First-principles data

amorphous SiO2 with 4.1 OH per nm², reaction O-H* + O-Pd(acac)* → (O)2Pd* + Hacac (later ligand exchange; following O-H* + Pd(acac)2 → O-Pd(acac)* + Hacac; the grafted Pd is bonded to one O and one OH of the surface), 1.45 nm² cell by r2SCAN+rVV10 (remark: not checked against measurements; may be largely strain; one patch of a glass that a learned potential made) -> energy cost of releasing the product molecule from the surface into the gas phase 2.77 eV